Calculated properties

Q: What does DFT-r2SCAN give for tetragonal W2CuAl5 in #123?
A: The magnetic moment per atom is 0.00 Bohr magnetons per atom.

Task: estimate the DFT-r2SCAN result for Sc3Ni2Si3 in Cmcm.
Answer: magnetic moment per atom 0.00 Bohr magnetons per atom

Task: estimate the DFT-r2SCAN result for Sc4Pb2O in I4/mmm.
Answer: magnetic moment per atom 0.25 Bohr magnetons per atom

Task: estimate the DFT-r2SCAN result for Nb3Te in Pm-3n.
Answer: magnetic moment per atom 0.00 Bohr magnetons per atom